| Compound | Symmetry | Method | Incompressibility [GPa] |
|---|---|---|---|
| Mo1 Si1 V2 | P4<sub>2</sub>/mmc, tetragonal | HSE06 | 238 |